According to r2SCAN+rVV10, a surface O atom (bonded to 2 Al, and to Al of the adsorbate; accepting an H bond from O; level with the adsorbate-free surface's top heavy atom) beside the adsorbed product of the step O-AlMe2* → O-Al(CH2)* + CH4 (earlier: AlMe3 monomer binds at O-H and loses Me as CH4) on hydroxyl-covered (0001) face of alpha-Al₂O₃ bearing 15.3 bridged OH groups per square nanometre (adsorbate coverage of 0.73 per nm²) (remark: the product may have lower forms) has a shortest bond length O-Al of 1.79 Å, a longest bond length O-Al of 1.92 Å, a bond length O-Al (to the adsorbate) of 1.81 Å and a hydrogen-bond length from H to its acceptor (accepted from O) of 2.14 Å.